DFT results

When AuAgCa [Imm2] is calculated with r²SCAN, the hyperbolic bandwidth is 0.00 eV and the average interband dielectric loss factor ε″ over the 800–2500 nm band is 22.